Simulation summary

We ran GGA-PBEsol on ordered GeTe0.5S1.5 (C2, #5) (-0.5% strain applied along the [010] axis) and found that its calculated smallest direct gap is 1.472 eV.
We ran HSE06 hybrid DFT on Rb2LaReN4 (rubidium lanthanum rhenium nitride) (I-4, #82) (at a pressure of 1 GPa) and found that its calculated smallest direct gap is 2.955 eV.
When CsPbCO3F (P-6m2, #187) is calculated with r2SCAN meta-GGA, the calculated smallest direct gap is 4.290 eV.
When Ca3Al3Ge2NbO14 (P321, #150) (using the Ca3Al3Si2NbO14 cell parameters) is calculated with HSE06 hybrid DFT, the calculated smallest direct gap is 5.587 eV and the hole effective mass (harmonic mean over directions) is 2.348 m_e.
When KHSe (P21/m) is calculated with HSE06 hybrid DFT (remark: doubtful: it relaxed to a cell whose proportions differ from the given one's by over 8%), the calculated smallest direct gap is 3.680 eV, the hole effective mass (harmonic mean over directions) is 0.911 m_e, the VRH shear modulus G is 5.34 GPa, the isotropic Young's modulus in the Voigt–Reuss–Hill (VRH) scheme is 14.01 GPa, the Hill-averaged Poisson ratio is 0.313 and the speed of sound (longitudinal, polycrystalline) is 2.805 km/s.
When Hf2PtTe6 (hafnium platinum telluride) (R-3, #148) is calculated with HSE06+D3(BJ), the calculated smallest direct gap is 0.723 eV.
We ran PBEsol+D3(BJ) on Mg6Te5Se (C2/m, #12) (shear strain of +1.2% between the [001] and [010] directions) and found that its calculated smallest direct gap is 0.505 eV.
We ran HSE06 hybrid DFT on CoAsO4 (C2/m) and found that its calculated smallest direct gap is 4.463 eV.